DFT results

| Crystal | Case | Method | Remark | Result |
|---|---|---|---|---|
| gas-phase dissociative electron attachment e⁻ + AlMe2Ph → AlMePh + CH3⁻ | - | r²SCAN-D4//ωB97X-D3(BJ) | not checked against measurements | thermochemical threshold Eth(0 K) 3.43 eV |
| amorphous In-Ga-Zn oxide (In:Ga:Zn = 2:1:1) | O atom (neighbours Ga at 1.88 Å (which has 3 O), In at 2.15 Å (6 O), In at 2.16 Å (5 O); 2.87 Å from the defect) at an O vacancy (charge +1; the missing O was bonded to 1 In and 2 Ga; nearest metals Ga at 1.8 Å, In at 2.0 Å, Ga at 2.2 Å, Zn at 3.4 Å and In at 3.6 Å) | DFT (r2SCAN) | a learned potential made the glass; this form is never the stable one in HSE06 | atomic s spin population ρs in the PAW sphere 0.005 electrons; spin-up minus spin-down p occupancy of the atom's PAW sphere 0.038 electrons |